First-principles data

CdI2-type hafnium diselenide was studied in rev-vdW-DF2, where its volume equals 25.2 Å³/atom.
Within PET-OMat-S (machine-learned potential), AuCdPb8 (C222, no. 21) is found to have a volume of 30.9 Å³/atom.